{"formula": "otherwise clean InSb(110)", "case": "reaction PH3(g) + CH3* → PH2* + CH4(g) (exchange with a surface group; the molecule's H atom bonds to the surface group's C atom, and the rest of the molecule stays on the surface) at a surface In atom, a neighbouring Sb bears H, 1.80 nm² cell", "xc": "r2SCAN+rVV10", "net charge of the reacting In atom from Bader analysis of the transition state [e]": 0.71, "net charge of the reacting C atom from Bader analysis of the transition state [e]": -0.41, "net charge of the reacting P atom from Bader analysis of the transition state [e]": 0.79, "net charge of the reacting H atom from Bader analysis of the transition state [e]": 0.18}
{"formula": "InN (000-1) surface, 2×2, In adatoms, otherwise adsorbate-free", "case": "reaction N2H4(g) → N2H3* + H* (dissociative adsorption; N2H3 goes to the In adatom and H to the N rest atom) at an adatom and the nearest rest atom (bare In and bare N), lateral cell area of 1.30 nm²", "xc": "r2SCAN+rVV10", "net charge of the reacting In atom from Bader analysis of the transition state [e]": 1.38, "net charge of the reacting H atom from Bader analysis of the transition state [e]": 0.49}